| crystal | case | theory | remark | change in adsorption energy from the clean surface (positive if weaker) [eV] |
|---|---|---|---|---|
| Rh(C₂H₄)₂(2,4-pentanedionate) adsorbed on Rh(111) with a precoverage of 5.7 NH per nm² | 1.57 nm² cell, acac: acetylacetonate | r2SCAN+rVV10//rev-vdW-DF2 | the same calculation in rev-vdW-DF2 missed its lab check on clean surfaces; it may split as it lands; the slab's lower magnetic state isn't used; it binds differently on the clean surface | 1.72 |